## H-covered Si(100)-p(2×1) with all dimers doubly occupied (one H per dimer Si), surface Si atom (bonded to 3 Si; 2.7 Å below the adsorbate-free surface's top heavy atom; one of 2 alike) beside intact adsorbed CH2, coverage 0.85 per nm²
r2SCAN on r2SCAN+rVV10 geometries results
remark: at best metastable, as a reacted form is lower; a bond of the surface opens
atoms-in-molecules (AIM) charge on Si in the ground state: -0.18 e
Si local magnetic moment (spin part, ground state): 0.18 μB

## a-In–Ga–Zn–O with cation ratio In:Ga:Zn = 4:1:1, Ga atom (neighbours O at 1.87, 1.90 and 2.00 Å; H at 1.58 Å; nearest metal In at 3.05 Å; 1.58 Å from the defect) at an O vacancy holding one H (charge +1; as H on metal; the missing O was bonded to 1 In and 2 Ga; nearest metals Ga at 1.8 Å, In at 2.3 Å, Ga at 2.7 Å, In at 3.6 Å and In at 3.6 Å)
HSE06 on r2SCAN geometries results
remark: such values missed their lab check; a learned potential made the glass
C_Q(⁷¹Ga): 29.7 MHz
EFG asymmetry parameter η: 0.40

## a-SiOₓ (x = 1.75, Si40O70 model), reaction Si-O + HF → Si-F + H-O of one molecule with one Si-O bond, lowest found in a search over such bonds
rev-vdW-DF2 on r2SCAN+rVV10 geometries results
remark: the same calculation in r2SCAN+rVV10 missed its lab check on reaction energies; the glass is a bond-switching model
reaction energy relative to the gas-phase molecule and the pristine glass (negative = exothermic): -0.74 eV

## cubic copper (Cu) (space group Fm-3m), B step (close-packed, with a triangular microfacet) on the (111) surface, unreconstructed, one layer high, from the vicinal (775) surface with terraces 13.8 Å wide
PBEsol results
remark: the same calculation in r2SCAN+rVV10 missed its lab check
energy to form one repeat length of step edge: 298 meV
step line energy: 118.2 meV/Å

## amorphous InGaZnO4 of low density (5.24 g/cm³), Ga atom (with a share of the trapped electrons; neighbours O at 1.84, 1.84 and 2.00 Å; nearest metal Ga at 2.42 Å; 3.32 Å from the defect) at interstitial H (charge -1; as a hydroxyl; nearest metals Zn at 2.5 Å, Ga at 2.7 Å, In at 2.9 Å, Ga at 3.3 Å and Ga at 3.6 Å)
r2SCAN results
remark: such values missed their lab check; a learned potential made the glass; metals trap two of the electrons, and in HSE06 such forms are almost never as stable as charge +1; includes a lasting rearrangement of the glass
C_Q(⁷¹Ga): 25.8 MHz
EFG asymmetry parameter η: 0.33

## electron-induced heterolytic dissociation MoO2Cl(NH2) → MoO2Cl⁻ + NH2⁺ in the gas phase
ωB97M-V//ωB97X-D3(BJ) results
remark: not checked against measurements; a ground state's spin is unsure
0 K thermochemical limit for the reaction: 12.39 eV

## orthorhombic-phase Hf0.5Zr0.5O2 with TiN(111) top and bottom electrodes and 5.6 O atoms added per nm², O atom (bonded to 2 Zr at 2.13 to 2.16 Å and 2 Hf at 2.17 to 2.22 Å; 2.9 Å from the defect's centre; 4.3 Å into the orthorhombic Hf0.5Zr0.5O2 from the electrode's outer plane that the polarization points towards) at C on O's site (1.4 Å outside the electrode's outer plane that the polarization points towards) in a stack
r2SCAN ΔSCF results
remark: atoms' shifts narrowly missed their lab check; one small model of the interface; the oxide has a head-to-head domain wall; the oxide's binding energies are probably too high
O 1s core-level binding energy referenced to EF and calibrated against one experimental peak: 531.64 eV

## α-quartz silicon(IV) oxide, Mg_Si–v_O, charge +1, spin 1/2, about C1 symmetry, nucleus: O with 1 Si at 1.57 Å and 1 Mg at 1.80 Å, 3.14 Å from the atom with the most spin
r2SCAN on HSE06 geometries results
remark: HSE06, which gave the structure, may spread the hole too far; in a test radical the isotropic part was over 25% off the all-electron value
a_iso(¹⁷O): -7.13 MHz
anisotropic part b of the ¹⁷O hyperfine interaction (A∥ = a_iso + 2b): -11.8 MHz

## 4H-SiC (space group P6₃mc) in which N replaces 6.25% of the Si atoms (3.0×10²¹ cm⁻³), periodic array of neutral dopants, site beside 4 C (quasi-cubic), at the undoped r2SCAN lattice, site symmetry m, no spin-orbit coupling
TASK on r2SCAN geometries results
remark: not checked against measurements; another form is close in energy, and other methods may prefer it
doping-induced shift of the lowest sublevel of the split Ec (minority spin, ↓): -0.006 eV
minority-spin spectral weight of the lowest CBM sublevel: 26 %
minority-spin CB edge shift (doped − undoped), second-lowest split level: 0.143 eV
2nd-lowest Ec sublevel spectral weight (minority spin): 24 %
shift on doping of the third-lowest level into which the conduction band edge splits (minority spin): 0.271 eV
spectral weight of the third-lowest level into which the conduction band edge splits (minority spin): 29 %

## reaction Rh(acac)(CO)2* + O* → Rh(CH3C(O)CHC(CH2)O)(CO)2* + OH* on Rh(111) precovered with 7.6 O per nm², 1.57 nm² cell, acac: acetylacetonate
rev-vdW-DF2 results
remark: this method missed its lab check on clean surfaces' barriers; the layer rearranges into a higher form than its reference, and a lower one may exist; the search may have missed a lower arrangement of the layer; the clean surface's cell may differ in width
TS energy shift, covered minus clean surface, gas-referenced: 2.63 eV

## bare Ru(0001), isopropoxodimethylaluminium adsorbed on a full inhibitor layer of acetylacetone (enol) (bound by Hacac → C5H7O2* + ½ H2; 2.5 per nm²), less one molecule per cell,, 1.57 nm² cell
r2SCAN+rVV10 results
d_min(Al_molecule–O_inhibitor): 1.90 angstrom
precursor Al height above the top non-hydrogen atom of the undisturbed layer: 0.7 angstrom
net Bader charge on the adsorbed molecule: 0.11 e

## a-In–Ga–Zn–O with cation ratio In:Ga:Zn = 2:2:1, O atom (bonded to 2 In and 1 Ga; 3.86 Å from the defect) at interstitial H (charge -1; as a hydroxyl; nearest metals In at 2.6 Å, In at 2.6 Å, In at 2.8 Å, Zn at 3.1 Å and In at 3.2 Å)
r2SCAN results
remark: not checked against measurements; a learned potential made the glass; metals trap two of the electrons, and in HSE06 such forms are almost never as stable as charge +1; includes a lasting rearrangement of the glass; without the cell's charged background, about 0.2 eV higher per unit of positive charge; with the core hole its sign may differ
initial-state ΔBE(O 1s) vs. the O mean in the defect-free film: 0.19 eV
O 1s binding energy shift in the initial-state approximation, relative to the same atom without the defect: -0.32 eV

## the aqueous cleavage of the Si-Si bond of Si(SiH3)F2-SiH3 (a cluster model of silicon) by water (helped by ethylenediamine), 3 further explicit waters, etchant at 1 mol/L, associative path
ωB97M-V/C-PCM//B3LYP-D4 results
remark: this method missed its lab check
Δ‡G at 25 °C (greatest increase from the reactants or any preceding local minimum): 41.7 kJ mol⁻¹
common logarithm of the transition-state theory (TST) rate per bond per second in 1 molar etchant at 25 °C: 5.5

## hexagonal Rh3Y (space group P6_3/mmc), r2SCAN structure
r2SCAN + Boltzmann transport with a constant relaxation time results
remark: this method missed its lab check on Hall coefficients for a constant mean free path
ordinary Hall coefficient R0 at 295 K in a weak field parallel to a (negative for electron-like carriers): -1.35 ×10⁻¹⁰ m³/C
ordinary part of the weak-field Hall coefficient at 295 K for H//c (RH < 0 if electron-like): 2.26 ×10⁻¹⁰ m³/C
low-field ordinary Hall constant at 295 K, averaged over field directions (positive if hole-like): -0.147 ×10⁻¹⁰ m³/C

## the reaction Ti(N(CH3)2)2Cl2* → Ti(N(CH3)2)Cl2* + N(CH3)2* on Si-terminated C54-TiSi2(111) precovered with 17.6 Si per nm², 1.36 nm² cell
r2SCAN+rVV10//rev-vdW-DF2 results
remark: the same calculation in rev-vdW-DF2 missed its lab check on clean surfaces' barriers; the layer has a lower arrangement that the search missed; the saddle has no imaginary mode on a rigid slab; counts from the reactant's rearranged layer; the search may have missed a lower arrangement of the layer; DFT didn't follow the whole path
ETS − E(gas-phase reactant): -0.62 eV

## e + SnH3Br → Br + SnH3+ + 2e (dissociative ionization, gas phase)
r2SCAN-D4//ωB97X-D3(BJ) results
remark: not checked against measurements
0 K thermochemical limit for the reaction: 11.13 eV